Computed values

1. Mg3CoF8 (Cmmm), +2% biaxial strain in the (100) plane, other dimensions held: MACE-MPA-0 (machine-learned potential) strain energy Es 6.741 meV atom⁻¹, ⟨σ∥⟩ (tension positive) 4.432 GPa
2. wurtzite ZnTe (P63mc), -2% uniaxial strain along [0001]: GGA-PBE strain energy Es 2.625 meV atom⁻¹, axial stress under uniaxial loading (tensile positive) -1.386 GPa
3. WMoS4 (P-6m2), -3% biaxial strain in the (0001) plane: PBE+D3(BJ) strain energy Es 31.08 meV atom⁻¹, ⟨σ∥⟩ (tension positive) -9.833 GPa
4. Rh3Co7 (P3m1), +1% isotropic strain within the (0001) plane: PET-OMat-S (machine-learned potential) strain energy Es 2.664 meV atom⁻¹, ⟨σ∥⟩ (tension positive) 3.519 GPa
5. Ca3Ga2O5Cl2 (I4/mmm), under uniaxial strain of -2% in the [110] direction: PBE+D3(BJ) strain energy Es 3.813 meV atom⁻¹, axial stress under uniaxial loading (tensile positive) -4.229 GPa
6. MgAgP (Pnma), ε_biax = +3% in the (001) plane, all other strains zero: GGA-PBE strain energy Es 14.19 meV atom⁻¹, ⟨σ∥⟩ (tension positive) 3.970 GPa
7. Y3ScCu4 (Im-3m), +3% isotropic strain within the (001) plane: DFT-LDA (remark: doubtful) strain energy Es 13.68 meV atom⁻¹
8. fluorite CaF2, under uniaxial strain of +0.75% in the [110] direction: PBE+D3(BJ) strain energy Es 0.155 meV atom⁻¹, axial stress under uniaxial loading (tensile positive) 0.683 GPa
9. HfTa2C3 (P-3m1), -3.6% isotropic strain within the (0001) plane: SevenNet-0 (machine-learned potential) strain energy Es 38.36 meV atom⁻¹, ⟨σ∥⟩ (tension positive) -14.97 GPa
10. L12 MnNi3, -0.5% isotropic strain within the (111) plane: r²SCAN (remark: doubtful: it includes the strain energy of another functional's geometry) strain energy Es 4.858 meV atom⁻¹
11. ZrMoS4 (P-6m2), -2.4% isotropic strain within the (0001) plane: PBE+D3(BJ) strain energy Es 16.37 meV atom⁻¹, ⟨σ∥⟩ (tension positive) -5.885 GPa
12. ordered Hf0.8Zr0.2Se2 (P-3m1), -1.6% isotropic strain within the (0001) plane: r²SCAN+D3(BJ) strain energy Es 6.337 meV atom⁻¹, ⟨σ∥⟩ (tension positive) -2.513 GPa
13. HfTi5N6 (C2/m), under uniaxial strain of +1.6% in the [100] direction: GFN1-xTB (tight binding) strain energy Es 2.240 meV atom⁻¹, axial stress under uniaxial loading (tensile positive) 4.275 GPa
14. La8N4S3Se3 (Pm), -1.5% isotropic strain within the (001) plane: CHGNet 0.3.0 (machine-learned potential) strain energy Es 2.463 meV atom⁻¹, ⟨σ∥⟩ (tension positive) -1.014 GPa
15. Si2CGe (R3m), uniaxial [11-20] strain of +1.5%, laterally clamped: PET-OMat-S (machine-learned potential) strain energy Es 1.634 meV atom⁻¹, axial stress under uniaxial loading (tensile positive) 2.181 GPa
16. NbW3Se4Te4 (Pm), [010]–[100] shear strain: +1.5%: PBE+D3(BJ) strain energy Es 0.999 meV atom⁻¹, shear stress component 0.912 GPa